DFT results

[r2SCAN meta-GGA] YCoAl5 [P4/mmm], +1% uniaxial strain along [100]: D(E) averaged from about 0.2 eV below to about 0.2 eV above E_F = 0.257 states/eV per atom, strain energy = 1.017 meV per atom, σ (uniaxial, tension positive) = 1.956 GPa